Calculated properties

According to r2SCAN+rVV10, one Mo atom on free-standing graphene bearing a double vacancy with 4 rim substitutions alternating between N and O (at the minimum-energy position) (remark: a lower state that displaces an atom of the sheet isn't counted) has a shortest molybdenum–nitrogen distance of 2.08 Å.